According to r2SCAN+rVV10, B3 AlSb(110)/anosovite-type Ta₃N₅(001) has a work of separation of 1.04 J/m², a shortest distance across of 1.90 Å and an interface dipole of 1.20 eV.

At the r2SCAN+rVV10 level, orthorhombic YGe(001)/antifluorite K₂S(110) (remark: this method failed a lab check: work of separation) shows a work of separation of 0.906 J/m².

At the r2SCAN+rVV10 level, cubic RbCl(100)/orthorhombic K₂S₃(010) shows a work of separation of 0.321 J/m², a shortest distance across of 3.19 Å and an interface dipole of 0.307 eV.

According to r2SCAN+rVV10, P3121 BeF2(10-11) on P4/nmm LaOF(100) has a work of separation of 0.892 J/m², a shortest distance across of 1.52 Å and an interface dipole of 1.64 eV.

According to r2SCAN+rVV10, cubic SrF₂(110)/double perovskite Ca₃WO₆(101̄) has a work of separation of 1.13 J/m², a shortest distance across of 2.21 Å and an interface dipole of -1.90 eV.

According to r2SCAN+rVV10, Fm-3m CaF2(111) on Fm-3m RbBr(100) has a work of separation of 0.243 J/m², a shortest distance across of 2.91 Å and an interface dipole of 0.572 eV.

At the r2SCAN+rVV10 level, hexagonal WC(101̄0)/tetragonal SnO₂(110) (remark: this method failed a lab check: work of separation) shows a work of separation of 1.49 J/m².

According to r2SCAN+rVV10, face-centered cubic Au(111)/chalcopyrite-type CuPN₂(110) (remark: this method failed a lab check: work of separation) has a work of separation of 1.40 J/m².

According to r2SCAN+rVV10, Mo(110)/TiC(001) (rock salt structure) has a work of separation of 3.89 J/m², a work of adhesion (at most twice the metal's surface energy) of 3.89 J/m², a contact angle of 81.2 degrees and a spacing of 1.54 Å.

At the r2SCAN+rVV10 level, Fm-3m ScS(100) on P63/mmc V2GaC(0001) shows a work of separation of 2.60 J/m², a shortest distance across of 2.41 Å and a contact potential of -2.11 eV.

According to r2SCAN+rVV10, trigonal MgI₂(0001)/trigonal CaMg₂N₂(0001) has a work of separation of 0.240 J/m², a shortest distance across of 3.27 Å and an interface dipole of -0.354 eV.

At the r2SCAN+rVV10 level, bct In(001)/tetragonal HgCdTe₂(001) [zincblende (100)] (remark: this method failed a lab check: work of separation) shows a work of separation of 0.424 J/m².

At the r2SCAN+rVV10 level, hexagonal CdSe(0001)A/rhombohedral GeSb₂Te₄(0001), coincidence cell 2 shows a work of separation of 0.359 J/m², a shortest distance across of 3.21 Å and an interface dipole of 0.447 eV.

At the r2SCAN+rVV10 level, rutile-type RuO₂(100)/ε-GaSe(0001), coincidence cell 2 (remark: this method failed a lab check: work of separation) shows a work of separation of 0.359 J/m².

According to r2SCAN+rVV10, orthorhombic Ag₃Sn(100)/orthorhombic AlGaN₂(110) [wurtzite (10-10)], coincidence cell 2 (remark: this method failed a lab check: work of separation) has a work of separation of 1.58 J/m².

According to r2SCAN+rVV10, cubic KZnF₃(100)/1:2 ordered perovskite Ba₃MgNb₂O₉(011̄1) has a work of separation of 2.20 J/m², a shortest distance across of 1.90 Å and an interface dipole of 2.01 eV.